DFT results

According to PBEsol ΔSCF on r2SCAN geometries, a Hf atom (bonded to 5 O at 2.00 to 2.29 Å and 1 N at 2.12 Å; bonded to the added N; 3.5 Å into the amorphous HfO2 from the electrode's outer plane) at interstitial N (1.6 Å into the amorphous HfO2 from the electrode's outer plane) in a stack of amorphous HfO2 layer between (001)-oriented TaN electrodes with an additional 4.8 oxygen atoms per square nanometre (remark: atoms' shifts narrowly missed their lab check; one small model of the interface; the stack has a lower, rebuilt form; includes a wider rearrangement of the stack; the oxide's binding energies are probably too high) has a ΔEB(Hf 4f) relative to HfF4 vapor (solid referred to the Fermi level, vapor to the vacuum level) of -8.38 eV.